DFT results

At the r²SCAN level, Mg2BeCd3Te6 in P3m1 (-1% biaxial strain in the (0001) plane) shows a calculated E_gap of 1.61 eV.
According to DFT-LDA, ramsdellite-type titanium dioxide (uniaxially strained by -2.4% along [001]) has a calculated E_gap of 2.45 eV. In the lab, unstrained TiO2 (phase not stated) shows a band gap of 3.05 eV (above 800 K).